Simulation summary

| Compound | Space group | Theory | Result |
|---|---|---|---|
| YAgZn4 | F-43m | r2SCAN meta-GGA | V/N 17.1 A^3/atom |
| monoclinic C₇H₄S₃ | C2/c | r2SCAN with spin–orbit coupling | valence-band spin-splitting energy 0.00 meV; k-linear spin-splitting coefficient of the valence band 0.00 eV Å; conduction band spin-splitting energy 0.00 meV; CB spin-splitting coefficient α 0.00 eV Å |
| La2Cu2AsO2Se | P4mm | r2SCAN meta-GGA | number of 4p electrons per selenium atom in filled states 4.8; EF-referenced center of mass of the occupied Se 4p partial DOS -3.46 eV |
| monoclinic Pb₃HgI₆Br₂ | C2/m | r2SCAN+rVV10 | E_hull 59 meV atom⁻¹; cohesive energy (E_coh) 2.47 eV/atom; volumetric mass density 6.03 g/cm³; formation energy E_f calculated with spin–orbit coupling (SOC) -0.587 eV/atom |
| orthorhombic Rb₂NiCrSe₄ | Fddd | r2SCAN+rVV10 | conduction-band effective mass along a 16 mₑ; electron effective mass along the b axis 21 mₑ; electron m* (∥ c) 30 mₑ |
| Ru(Se2O5)(SeO4) | Cc | r2SCAN meta-GGA | EFG tensor eigenvalue Vzz for Ru 14.5 ×10²¹ V/m²; quadrupole asymmetry parameter for ruthenium 0.36; absolute value of eQV_zz/h at the ruthenium nucleus 161 MHz; Ru NQR frequency ν_NQR (highest line) 47.2 MHz |
| tetragonal GdFe₄Al₈ | I4/mmm | r2SCAN meta-GGA | R at λ = 450 nm 48 %; R at λ = 550 nm 47 %; R at λ = 633 nm 52 %; R at λ = 650 nm 52 % |
| La4PdAgAu2 | R-3m | r2SCAN meta-GGA | V/N 26.5 A^3/atom |